Computed values

DFT (r2SCAN) gives LiInPCl [R3m, rhombohedral] a computed band gap of 1.30 eV. DFT (PBE) gives MoReP2Cl2 [Cm, monoclinic] ((100)-plane biaxial strain: -4.5%, cell clamped out of plane) a computed band gap of 0.00 eV. PBE0@PBE gives WMoS3Te [P3m1, trigonal] (remark: doubtful: the step to a band edge, which was taken from another method's bands, may not hold here) a computed band gap of 1.57 eV. HSE06@PBE predicts that HfZr3S8 [P1, triclinic] ([100] axis strained uniaxially by -2.4%) has a computed band gap of 1.60 eV. DFT (r2SCAN) predicts that TaNb2AsO10 [Pm, monoclinic] ([010] axis strained uniaxially by -3%) has a computed band gap of 0.73 eV. hybrid DFT (HSE06) predicts that GeBi2Te4 [R-3m, rhombohedral] has a computed band gap of 0.93 eV. Experimentally, it has a band gap of 0.18 eV. DFT (r2SCAN) gives In3Sn [C2/m, monoclinic] a computed band gap of 0.00 eV. In experiments on In3Sn (I4/mmm), the band gap is 0 eV (a metal, no gap). DFT (PBEsol) predicts that Sr6CN2Te [P4/mmm, tetragonal] (remark: doubtful: the gap is so narrow that the bands may be crossed or inverted) has a computed band gap of 0.10 eV. DFT (PBEsol) gives InGaAl2N4 [P3m1] (+0.5% uniaxial strain along [1-100]) a computed band gap of 1.21 eV. hybrid DFT (HSE06) predicts that zincblende indium(III) phosphide (under biaxial strain of +1% in the (001) plane) has a computed band gap of 0.92 eV. Experiment gives unstrained InP (F-43m) a band gap of 1.35 eV (300 K). DFT (PBEsol) gives L10 AuCu [P4/mmm] (-1% biaxial strain in the (001) plane) a computed band gap of 0.00 eV. DFT (PBE) gives In2Ga5P7 [R3m, rhombohedral] a computed band gap of 1.01 eV. PBE+rVV10L gives WMo3S5Se3 [Pm, monoclinic] ([010] axis strained uniaxially by +1%) a computed band gap of 0.72 eV. rVV10 gives ScB5N6 [P-6m2, hexagonal] a computed band gap of 0.00 eV. HSE06@PBE gives Ba2H3NO6 [P-62m, hexagonal] (under biaxial strain of +2.4% in the (0001) plane) a computed band gap of 4.69 eV. LDA (VWN) gives MoRhNi2 [P3m1, trigonal] a computed band gap of 0.00 eV.